Computed values

When free-standing 2H-MoTe2 ML with Re at one Mo site and an H atom adsorbed beside it is calculated with HSE06 (remark: the same atoms are lower as another defect; a charge is only barely stable; such values missed their lab check), the transition level above valence band (+2/+1) is 0.11 eV, the transition level below conduction band (+2/+1) is 1.46 eV and the transition level relative to the vacuum level (+2/+1) is -5.11 eV.
We ran dielectric-dependent range-separated hybrid r²SCAN on Cr on Mo's site in free-standing monolayer MoSi2N4 (remark: a charge is only barely stable; such values missed their lab check) and found that its transition level above valence band (+1/0) is 0.13 eV, its transition level below conduction band (+1/0) is 2.72 eV and its transition level relative to the vacuum level (+1/0) is -5.90 eV.
We ran HSE06 on Mo on W's site in free-standing monolayer WS2 (2H) under 2% biaxial compression (remark: such values missed their lab check) and found that its transition level above valence band (0/-1) is 2.81 eV, its transition level below conduction band (0/-1) is -0.26 eV and its transition level relative to the vacuum level (0/-1) is -3.22 eV.
When interstitial W inside the layer in free-standing monolayer WSi2N4 is calculated with r²SCAN+rVV10 + spin-orbit coupling (remark: the same atoms are lower as another defect; such values missed their lab check), the transition level above valence band (+1/0) is 0.31 eV, the transition level below conduction band (+1/0) is 1.92 eV, the transition level relative to the vacuum level (+1/0) is -4.90 eV, the transition level above valence band (0/-1) is 1.93 eV, the transition level below conduction band (0/-1) is 0.30 eV and the transition level relative to the vacuum level (0/-1) is -3.29 eV.
When a Tc_Zr center in monoclinic O2Zr (total magnetic moment 1 μB for q = -4 and 0 μB for q = -5) is calculated with HISS (remark: one charge is never the lowest (negative U); this method missed its lab check), the transition level above valence band (-4/-5) is 5.69 eV and the transition level below conduction band (-4/-5) is 0.45 eV.
When Ca_Ga–F_i in alpha-GaN (ground-state structure at each charge state q) is calculated with DD-r²SCAN (remark: not checked against measurements), the transition level above valence band (-1/-2) is 1.64 eV, the pressure coefficient of the transition level's height above the valence band (-1/-2) is 8 meV/GPa and the pressure coefficient of the transition level's depth below the conduction band (-1/-2) is 30 meV/GPa.
We ran r2SCAN on Al_Hf–Y_Hf in HfO2 (Pca2_1, No. 29) (ground-state structure at each charge state q) (remark: its two charges lie on unlike sites or axes; not checked against measurements) and found that its transition level above valence band (0/-2) is 0.60 eV, its pressure coefficient of the transition level's height above the valence band (0/-2) is -6 meV/GPa and its pressure coefficient of the transition level's depth below the conduction band (0/-2) is 17 meV/GPa.
When P_Cl in free-standing monolayer BiOCl is calculated with dielectric-dependent range-separated hybrid r²SCAN (remark: such values missed their lab check), the transition level above valence band (+2/-2) is 3.10 eV, the transition level below conduction band (+2/-2) is 1.83 eV and the transition level relative to the vacuum level (+2/-2) is -5.71 eV.
We ran HSE06 on C on Si's site next to C on Si's site in diamond cubic Si (Fd-3m) (net spin 0 μB at charge 0 and 1 μB at charge -1) (remark: the spin is unsure; may be a broken-symmetry spin state; the pair isn't bound at some charges) and found that its transition level above valence band (0/-1) is 0.55 eV and its transition level below conduction band (0/-1) is 0.59 eV.
We ran r2SCAN on Al_Ga–F_i in GaInO4Zn (P2/m, No. 10) (no cation disorder, net spin moment per supercell 3 μB in charge state +2 and 2 μB in charge state +1) (remark: the same atoms are lower as another defect; one charge would lose its carrier to a band; depends on the cell's size; this method missed its lab check) and found that its transition level above valence band (+2/+1) is -0.37 eV and its transition level below conduction band (+2/+1) is 2.16 eV.
We ran DD-PBE0 on r²SCAN geometries on interstitial Ag in amorphous TiO2 (cell average, taking the minimum-energy configuration from each cell) (remark: not checked against measurements; a learned potential made the glass; charge or spin leaves the guest in some cells) and found that its transition level above valence band (+2/+1) is 1.31 eV.
We ran DD-RSH-CAM on a K_Ga center in zincblende GaP (F-43m, No. 216) (remark: not converged with the cell's size) and found that its transition level above valence band (0/-1) is 1.00 eV and its transition level below conduction band (0/-1) is 1.31 eV.
We ran r2SCAN on S_C–C_i in 4H-CSi (at a hexagonal (h) C lattice site, total spin moment 1 μB in the +1 charge state and 0 μB in the 0 charge state, a metastable rather than ground state in the +1 charge state) (remark: it has rearranged away from the named sites; this method missed its lab check) and found that its transition level above valence band (+1/0) is 0.35 eV and its transition level below conduction band (+1/0) is 2.26 eV.
When C_As–Ga_As in zincblende AsGa (F-43m, No. 216) (ground-state structure at each charge state q) is calculated with HSE06 (remark: the spin is unsure), the transition level above valence band (+1/0) is 0.17 eV, the pressure coefficient of the transition level's height above the valence band (+1/0) is -20 meV/GPa and the pressure coefficient of the transition level's depth below the conduction band (+1/0) is 137 meV/GPa.
We ran HISS on an Os_In center in bixbyite In2O3 (In sublattice position coordinated by 6 O atoms, mean separation 2.18 Å, total spin magnetization 2 μB (charge state +3), 3 μB (charge state +2), metastable state of the +3 defect) (remark: the host itself traps this carrier about as well; this method missed its lab check) and found that its transition level above valence band (+3/+2) is 0.47 eV and its transition level below conduction band (+3/+2) is 3.07 eV.
When a vanadium-on-antimony substitution in orthorhombic S3Sb2 (Wyckoff 4c, CN = 5 (S), d_avg = 2.70 Å) is calculated with HSE06 (remark: less sure for a partly filled d or f shell; this method missed its lab check), the transition level above valence band (+1/0) is 0.45 eV, the transition level below conduction band (+1/0) is 1.39 eV, the transition level above valence band (0/-1) is 0.93 eV and the transition level below conduction band (0/-1) is 0.91 eV.
We ran r²SCAN+rVV10 on a single Cl atom adsorbed on the S side of free-standing 2H Janus WSSe monolayer (remark: such values missed their lab check) and found that its transition level above valence band (+1/0) is 0.18 eV, its transition level below conduction band (+1/0) is 1.67 eV, its transition level relative to the vacuum level (+1/0) is -5.48 eV, its transition level above valence band (0/-1) is 1.16 eV, its transition level below conduction band (0/-1) is 0.69 eV and its transition level relative to the vacuum level (0/-1) is -4.51 eV.
We ran HSE06 on F_O–v_Si in zircon (O4SiZr) (ground-state structure at each charge state q) (remark: not checked against measurements) and found that its transition level above valence band (0/-3) is 2.69 eV, its pressure coefficient of the transition level's height above the valence band (0/-3) is 14 meV/GPa and its pressure coefficient of the transition level's depth below the conduction band (0/-3) is 13 meV/GPa.
We ran HSE06 on S on N's site next to Si on Al's site in wurtzite AlN (P63mc) (in its lowest form at each charge) (remark: not checked against measurements) and found that its transition level above valence band (+1/0) is 4.29 eV, its pressure coefficient of the transition level's height above the valence band (+1/0) is 15 meV/GPa and its pressure coefficient of the transition level's depth below the conduction band (+1/0) is 29 meV/GPa.
We ran r²SCAN with HSE06 band edges + a polaron self-interaction correction on a Ba_Al center in Al7BN8 (Cm, No. 8) (ordered-alloy cell, site 4b, N coordination number 4, mean interatomic distance to these N atoms 1.90 Å) (remark: a lower state may be missing; the host's gap may be too narrow; this method missed its lab check) and found that its transition level above valence band (0/-1) is 1.81 eV and its transition level below conduction band (0/-1) is 3.28 eV.
When a K_Sn center in ordered inverse spinel O4SnZn2 (P4_122, No. 91) is calculated with HSE06 (remark: the host's gap may be too narrow), the transition level above valence band (-2/-3) is 2.13 eV and the transition level below conduction band (-2/-3) is 1.18 eV.
We ran HSE06 on interstitial B in MgZnSe2 (P-4m2) (an ordered alloy) (remark: a lower state may be missing; a charge may not be stable; the host's gap may be too narrow; this method missed its lab check) and found that its transition level above valence band (+1/0) is 2.33 eV, its transition level below conduction band (+1/0) is 0.61 eV, its transition level above valence band (0/-1) is 2.43 eV and its transition level below conduction band (0/-1) is 0.52 eV.
When a Pb_Al center in AlAs8Ga7 (F-43m, No. 216) (chemically ordered alloy) is calculated with HSE06 (remark: spin-orbit coupling matters here, and is left out; this method missed its lab check), the transition level above valence band (+1/0) is 1.44 eV and the transition level below conduction band (+1/0) is 0.04 eV.
We ran DD-RSH-CAM on a Co_Ta center in N5Ta3 (Cmcm, No. 63) (Wyckoff 4c, CN = 6 (N), d_avg = 2.08 Å) (remark: less sure for a partly filled d or f shell; this method missed its lab check) and found that its transition level above valence band (+4/+3) is 0.70 eV, its transition level below conduction band (+4/+3) is 1.61 eV, its transition level above valence band (+3/+2) is 0.95 eV and its transition level below conduction band (+3/+2) is 1.36 eV.